Computed values

According to r2SCAN+rVV10, a free-standing (100) film of 6 cation layers cut from monoclinic (P21/c) Hf0.5Zr0.5O2 (Hf and Zr in alternate planes, with 1 × (O replaced by 2 F) on each face per 27 Å² cell) (remark: not checked against measurements) has a separation of cation layers 1 and 2 (layer 1 outermost, mean of the two faces) of 2.275 angstrom, a separation of cation layers 2 and 3 (layer 1 outermost, mean of the two faces) of 2.795 angstrom and a separation of cation layers 3 and 4 (layer 1 outermost, mean of the two faces) of 2.249 angstrom.
At the r2SCAN+rVV10 level, an m-HfO2 (101) slab in vacuum (P21/c, 8 cation layers) (with 3 H2O taken up on each face per 41 Å² cell) (remark: not checked against measurements) shows a separation of cation layers 1 and 2 (layer 1 outermost, mean of the two faces) of 1.587 angstrom, a separation of cation layers 2 and 3 (layer 1 outermost, mean of the two faces) of 1.726 angstrom, a separation of cation layers 3 and 4 (layer 1 outermost, mean of the two faces) of 1.664 angstrom and a separation of cation layers 4 and 5 (layer 1 outermost, mean of the two faces) of 1.694 angstrom.
According to r2SCAN+rVV10, a free-standing (0001) film of 4 cation layers cut from hexagonal (P-3m1) La2O3 (indexed on a 3.9 × 3.9 × 6.1 Å cell, at -2% biaxial strain, bare) (remark: not checked against measurements) has a separation of cation layers 1 and 2 (layer 1 outermost, mean of the two faces) of 3.070 angstrom and a separation of cation layers 2 and 3 (layer 1 outermost, mean of the two faces) of 3.170 angstrom.
According to r2SCAN+rVV10, a freestanding (110) film of cubic-phase CeO2 (fluorite, space group Fm-3m) with a thickness of 8 cation layers (at +2% biaxial strain, bare) (remark: not checked against measurements) has a separation of cation layers 1 and 2 (layer 1 outermost, mean of the two faces) of 1.591 angstrom, a separation of cation layers 2 and 3 (layer 1 outermost, mean of the two faces) of 2.048 angstrom, a separation of cation layers 3 and 4 (layer 1 outermost, mean of the two faces) of 1.798 angstrom and a separation of cation layers 4 and 5 (layer 1 outermost, mean of the two faces) of 1.953 angstrom.
At the r2SCAN+rVV10 level, a free-standing (101) film of 6 cation layers cut from rutile (P42/mnm) GeO2 (2×1 cell, with 2 × (O replaced by 2 F) on each face per 46 Å² cell) (remark: not checked against measurements) shows a separation of cation layers 1 and 2 (layer 1 outermost, mean of the two faces) of 2.378 angstrom, a separation of cation layers 2 and 3 (layer 1 outermost, mean of the two faces) of 2.414 angstrom and a separation of cation layers 3 and 4 (layer 1 outermost, mean of the two faces) of 2.405 angstrom.